* Pb3SeSn2Te4 [Cm]: LDA (remark: doubtful: the gap is so narrow that the bands may be inverted) electron effective mass m* 0.21 m_0
* cadmium zinc indium oxide (CdZnIn4O8) [F-43m], at 20 GPa: WC electron effective mass m* 0.20 m_0
* cadmium zinc tungsten oxide (CdZnW2O8) [P2]: LDA (remark: doubtful) electron effective mass m* 1.94 m_0
* cadmium magnesium oxide (Cd3Mg4O7) [Imm2], +0.5% uniaxial strain along [010]: r²SCAN electron effective mass m* 0.28 m_0
* lead titanium tin oxide (Pb2TiSnO6) [Pmm2], on the lattice of Pb2ZrSnO6: GGA-PBE electron effective mass m* 0.46 m_0
* BaSrOSe [P4/mmm]: GGA-PBE electron effective mass m* 0.39 m_0
* sodium scandium fluoride (NaScF4) [P-6], +2% biaxial strain in the (11-20) plane: GGA-PBEsol (remark: doubtful) electron effective mass m* 6.52 m_0
* AsBInSb [R3m]: LAK (remark: doubtful: the gap is so narrow that the bands may be inverted) electron effective mass m* 0.05 m_0